Crystal  System  Functional  Remark  z(outermost O) − z(outermost cations) in the film (z pointing outward) [angstrom]
shorted Hf0.5Zr0.5O2-based FeCAP (Pca21 phase, (111) orientation) with Ir(111) electrodes  6 cation planes thick, ordered alloy, fcc Ir strained to fit the film, abrupt single-domain model, polarization counted from cubic fluorite, with 1/2 N added for each outermost cation at its top interface, polarized toward the top interface, at the interface that the polarization points toward  r2SCAN+rVV10  not checked against measurements  0.92